| Crystal | Symmetry | Method | Shear modulus [GPa] | Young's modulus [GPa] | experiment |
|---|---|---|---|---|---|
| Cl1 H3 O3 Zn2 | Pnma | r²SCAN+rVV10 | 24 | 64 | - |
| Ir4 Pb2 Y3 | I4/mmm | r2SCAN | 13 | 37 | - |
| Ba1 S3 Sb6 Sc6 Sr2 Zr6 | Immm | PBEsol | 38 | 97 | - |
| Pd6TlBi11 | Cm | r2SCAN | 16 | 45 | - |
| Ni1 P4 Pt1 | P2₁/c | r²SCAN+rVV10 | 128 | 308 | - |
| La1 O6 Sb1 Ti1 | P2/m | r2SCAN | 57 | 152 | - |
| Ba1 N2 Ti1 | P4/nmm | r²SCAN+rVV10 | 50 | 131 | - |
| β-GeSe2 | P21/c | r²SCAN+rVV10 | 10 | 24 | GeSe2 (amorphous): shear modulus = 11 GPa, Young's modulus = 27.5 GPa |
| Hf5Sb3 | I4/mcm | r2SCAN | 68 | 174 | - |
| magnesium aluminum oxide (MgAl₂O₄) | Imma | r2SCAN | 131 | 325 | MgAl2O4 (spinel, Fd-3m): shear modulus = 108.5 GPa (298 K), Young's modulus = 271 GPa (ceramic) |
| Cd3 Ge1 S6 Sr1 | Cc | r2SCAN | 14 | 37 | - |
| Sr4Ca2Mn2TiGe3O18 | P-3 | r2SCAN | 103 | 262 | - |
| RbSrGa(PO4)2 | C222 | r2SCAN | 11 | 30 | - |
| Zn2NiRe2TeO14 | P-3 | r²SCAN+rVV10 | 37 | 93 | - |
| Zr8B5AsN4 | P63/mmc | r2SCAN | 150 | 367 | - |
| Ba4 Ca8 F3 H21 | P321 | r2SCAN | 26 | 65 | - |